{"formula": "amorphous InGaZnO4", "case": "In atom (neighbours O at 2.07, 2.12, 2.13, 2.16 and 2.18 Å; nearest metal Zn at 3.19 Å; 4.91 Å from the defect) at an O vacancy holding one H (charge 0; as H on metal; the missing O was bonded to 2 In and 1 Zn; nearest metals In at 2.0 Å, In at 2.0 Å, Zn at 2.2 Å, Ga at 2.9 Å and Ga at 3.0 Å)", "xc": "LAK on r²SCAN geometries", "remark": "not checked against measurements; a learned potential made the glass; it may ionize in a larger cell; the isotropic part lacks core polarization; this form is never the stable one in HSE06", "isotropic ¹¹⁵In hyperfine coupling [MHz]": 49.2, "principal ¹¹⁵In hyperfine value (smallest in size) [MHz]": 47.0, "principal ¹¹⁵In hyperfine value (middle in size) [MHz]": 47.5, "principal ¹¹⁵In hyperfine value (largest in size) [MHz]": 53.0}